Calculated properties

compound	space group	method	average interband contribution to Im(ε) in the 800–2500 nm range
rhombohedral P₆Pd₁₂Sr	R3̄m, #166	DFT (r2SCAN)	37
tetragonal CuGa₃Sm	I4mm, #107	DFT (r2SCAN)	38
orthorhombic AlAu₈Ti₂	Immm, #71	DFT (r2SCAN)	40
V2Rh3Ir3	P-6m2	DFT (r2SCAN)	48
hexagonal Al₃Ni₂PdZr₃	P6̄2m, #189	DFT (r2SCAN)	30
TaV2Ga	P4/mmm	DFT (r2SCAN)	30
orthorhombic C₄MgSc₃	Immm, #71	DFT (r2SCAN)	22
PdCuZnGa	F-43m	DFT (r2SCAN)	2.1
TiPdSi	P21/m	DFT (r2SCAN)	31
orthorhombic GeHfRh	Pnma, #62	DFT (r2SCAN)	22
hexagonal B₂Nb₃Sn	P6₃/mmc, #194	DFT (r2SCAN)	29
hexagonal BCSc	P6₃/mmc, #194	DFT (r2SCAN)	30
Sc5CoAu2	Pbam	DFT (r2SCAN)	34
AcScZn2Al2	P-3m1	DFT (r2SCAN)	23
Y5AuZn4	P4/mmm	DFT (r2SCAN)	23
orthorhombic palladium diantimonide	Pnnm, #58	DFT (r2SCAN)	28